Calculated properties

With HSEsol, we obtain for GaPd2Ba (P6_3/mmc) a N(E) within ~0.2 eV of EF of 0.412 states/eV per atom.
With r2SCAN, we obtain for a substitutional hafnium impurity at the zirconium site (14-fold site) in Bi2TiZr6 (P-62m) (doped with 8.33% hafnium) a N(E) within ~0.4 eV of EF of 0.733 states/eV per atom.
With MACE-MPA-0 (machine-learned potential), we obtain for Bi2Sb6Te9S3 (Pm) a formation energy from the elements of -0.17 eV atom⁻¹.
Calculations on a sheet of CaBi2O4 (R-3m) (1 layer) with sX-LDA yield an electron affinity of 1.57 eV.
With PBEsol, we obtain for a neutral gallium-on-arsenic antisite (site 2 of 4) in Ga2In3PAs4 (Cm) (30-atom host supercell, chemical potentials taken from the elemental phases) (remark: doubtful) a formation energy of 1.76 eV.
With r2SCAN+SOC, we obtain for a neutral germanium-on-iridium antisite in IrRh3Ge4 (Pm) (supercell of 32 atoms) a N(E) within ~0.4 eV of EF of 0.293 states/eV per atom.
With r2SCAN, we obtain for a substitutional potassium impurity at the barium site in AgBaAsTe3 (P2_1/m) (1-in-4 replacement) a cell length a of 9.107 Å, a b-axis length of 4.384 Å, a c-axis length of 10.05 Å, a doped-site bond distance d_avg, averaged over the 10 nearest neighbours of 3.683 Å and a relative change in volume per atom of 1.633 %.
With HSE06, we obtain for a neutral N vacancy (next to 4 Hf and 2 Sc) in ScHf3N2 (P-3m1) (36-atom cell, from the pure elements) (remark: doubtful: it includes the strain energy of another functional's geometry) a formation energy of 3.88 eV.
Calculations on Ir3VCa2 (P6_3/mmc) with r2SCAN yield a N(E) within ~0.4 eV of EF of 0.672 states/eV per atom.
Calculations on a neutral lanthanum monovacancy in Pt3ScLa2Si4 (P-4m2) (supercell of 30 atoms) with PBEsol yield a N(E) within ~0.4 eV of EF of 0.500 states/eV per atom.
With SevenNet-0+D3(BJ) (machine-learned potential), we obtain for a substitutional cerium impurity at the titanium site in rutile TiO2 (P4_2/mnm) (1-in-8 replacement) a substitution energy of -0.19 eV.
Calculations on the Bi2NiZr4(101) surface (I4/mcm) (slab thickness = 11.5 Å) with MACE-MPA-0 (machine-learned potential) yield an E_surf of 1.27 J m-2.
With r2SCAN+SOC, we obtain for a substitutional cadmium impurity at the zinc site (4-fold site) in GaZn3Ca2Ge4 (C222) (1-in-9 replacement) (remark: doubtful: it includes the strain energy of another functional's geometry) a substitution energy of 0.30 eV.
With r2SCAN+rVV10, we obtain for a neutral cobalt monovacancy in CoSrGe2 (R-3m) (supercell of 32 atoms) (remark: doubtful) a net spin magnetic moment per cell of 6.053 Bohr magnetons.
Calculations on a substitutional silver impurity at the mercury site in Zn2HgMg3Te6 (P3m1) (1-in-4 replacement) with r2SCAN (remark: doubtful: the moment doesn't fit the electron count, so bands are partly filled on this k-mesh) yield a net spin magnetic moment per cell of 0.556 Bohr magnetons and a highest spin magnetic moment among all atomic sites of 0.090 Bohr magnetons.
Calculations on Li3Cs2I5 (C2/m) with WC yield a calculated largest eigenvalue gap in the neighborhood of the Fermi level of 3.785 eV and a calculated occupied-unoccupied gap of 3.785 eV.